DFT results

Task: estimate the optPBE-vdW result for Hf2Zr2SeS4Te3 [Pm].
Answer: formation energy -1.37 eV atom⁻¹

Task: estimate the PBEsol result for Cu$_3$Ni$_3$Sn$_2$ [Fmmm] (ε$_{biax}$ = -3% in the (100) plane) (remark: without LO-TO splitting).
Answer: maximum zone-center phonon frequency (no LO-TO splitting) 267 cm⁻¹

Task: estimate the LDA result for TaVW$_2$ [Imm2] (using the TaNbW$_2$ cell parameters).
Answer: calculated bandgap 0.00 eV

Q: What does WC give for ordered Hf$_2$Ga$_{0.5}$Al$_{0.5}$N [P$\bar{6}$m2]?
A: The density of states within about 0.2 eV of the Fermi energy is 0.317 states/eV per atom.

Q: What does HSE12 give for TiMnCoSn [F$\bar{4}$3m]?
A: The V/N is 13.4 A^3/atom.

Q: What does MN12-SX give for ZnGeP$_2$ [P$\bar{4}$m2] (ε$_{biax}$ = +1% in the (001) plane)?
A: The calculated direct band gap is 0.708 eV.
In experiments on unstrained ZnGeP2 (I-42d), the smallest direct gap is 2.39 eV (300 K, reflectance spectra).

Task: estimate the LDA result for CuAt [F$\bar{4}$3m].
Answer: formation energy -0.04 eV atom⁻¹

Task: estimate the LDA result for PtCuAl$_2$ [P$\bar{6}$m2] (remark: doubtful).
Answer: average band velocity magnitude at E$_F$ 6.878 10⁵ m/s

Task: estimate the LDA result for In4HgSeTe2 [P2/m] (at 1 GPa).
Answer: density of states within about 0.2 eV of the Fermi energy 0.405 states/eV per atom

Q: What does HSE06 give for LaAu2ZnGe [I-4m2] (remark: doubtful: it includes the strain energy of another functional's geometry)?
A: The formation energy is -0.60 eV atom⁻¹.

Task: estimate the HSE06 result for CuHfAs2 [R-3m].
Answer: calculated bandgap 0.00 eV

Q: What does r²SCAN give for Na$_2$LiRhH$_6$ [P$\bar{3}$m1] ((0001) biaxial strain, ε$_∥$ = +1.6%, ε$_⊥$ = 0)?
A: The strain energy per atom is 1.129 meV per atom and the mean in-plane stress σ$_∥$ (positive = tensile) is 0.948 GPa.